Compound, Space group, Functional, Remark, Mixing enthalpy with respect to Fm-3m RbBr and Fm-3m AgBr [meV per atom]
Rb3AgBr4, Pm-3m, DFT (LDA), doubtful: it includes the strain energy of another functional's geometry, 121.9